Simulation summary

clean C54 TiSi2(001) surface, Co atom (bonded to 5 C, and to Si of the surface; one of 2 alike) of intact adsorbed dicobalt hexacarbonyl tert-butylacetylene, θ = 0.64 nm⁻² | PBEsol ΔSCF on r²SCAN+rVV10 geometries (remark: its lab check passed, but had no case like this; the thin slab distorts; the surface is metastable, as it has a lower form; partly dissociated, with a bond stretched by over 18%; its calibration, in a metal, may not carry over; less sure for a transition metal in a compound) | binding energy of the Co 2p3/2 photoemission line (zero at the Fermi level, calibrated using one measured line): 779.27 eV
bare Co(0001), surface Co atom (bonded to 9 Co, and to 2 C and Ru of the adsorbate; 0.1 Å above the adsorbate-free surface's top heavy atom) beside intact adsorbed (benzene)(1,3-cyclohexadiene)ruthenium, coverage 1.19 per nm² | PBEsol ΔSCF on r²SCAN+rVV10 geometries (remark: its lab check passed, but had no case like this; partly dissociated, with a bond stretched by over 18%; its calibration, in a metal, may not carry over; about the mean of a spin-split line) | binding energy of the Co 2p3/2 photoemission line (zero at the Fermi level, calibrated using one measured line): 778.42 eV
clean (-111) face of ZrO2 in the monoclinic phase, Co atom (bonded to 5 C and Co; one of 2 alike) of intact adsorbed dicobalt hexacarbonyl tert-butylacetylene, θ = 0.75 nm⁻² | HSE06 ΔSCF on r²SCAN+rVV10 geometries (remark: its lab check passed, but had no case like this; its calibration, in a metal, may not carry over; at best metastable, as a reacted form is lower; less sure for a transition metal in a compound) | Co 2p3/2 binding energy (referenced to the vacuum level of the adsorbate-free surface, calibrated to one measured line): 785.48 eV
pristine CoSi2(111) terminated by a complete Si–Co–Si triple layer, surface Co atom (bonded to 7 Si, and to Si of the adsorbate; 0.4 Å below the adsorbate-free surface's top heavy atom) beside reacted SiBr4 (split into Br2Si (on Co and Si) and 2 × Br (on Co and Si)), θ = 0.91 nm⁻² | PBEsol ΔSCF on r²SCAN+rVV10 geometries (remark: its lab check passed, but had no case like this; its calibration, in a metal, may not carry over; other products may be lower) | binding energy of the Co 2p3/2 photoemission line (zero at the Fermi level, calibrated using one measured line): 778.66 eV
Ru(0001) with one hcp-bound O atom per four top-layer Ru atoms (2×2 periodicity), Co atom (in C12H9Co2O6; bonded to 5 C) of reacted dicobalt hexacarbonyl tert-butylacetylene (split into C12H9Co2O6 (on O and Ru) and H (on Ru)), θ = 0.57 nm⁻² | RPBE ΔSCF on r²SCAN+rVV10 geometries (remark: its lab check passed, but had no case like this; its calibration, in a metal, may not carry over; other products may be lower; less sure for a transition metal in a compound) | binding energy of the Co 2p3/2 photoemission line (zero at the Fermi level, calibrated using one measured line): 779.17 eV
bare Mo(110), Co atom (in C11H10Co2O5; bonded to 4 C and Co, and to 2 Mo of the surface) of the adsorbed product of the step CCTBA → CO* + C11H10Co2O5* (CCTBA dissociates at its Co-C bond), coverage 0.89 per nm² | PBEsol ΔSCF on r²SCAN+rVV10 geometries (remark: its lab check passed, but had no case like this; its calibration, in a metal, may not carry over; the product may have lower forms; less sure for a transition metal in a compound) | binding energy of the Co 2p3/2 photoemission line (zero at the Fermi level, calibrated using one measured line): 779.02 eV
hydroxylated m-HfO2(-111) slab with 2.3 singly coordinated and 2.3 bridge-bonded OH groups per nm² of surface, Co atom (bonded to N and 3 C) of intact adsorbed Co(CO)3(NO), θ = 0.76 nm⁻² | PBEsol ΔSCF on r²SCAN+rVV10 geometries (remark: its lab check passed, but had no case like this; its calibration, in a metal, may not carry over; a bond of the surface opens; less sure for a transition metal in a compound) | Co 2p3/2 binding energy (referenced to the vacuum level of the adsorbate-free surface, calibrated to one measured line): 785.87 eV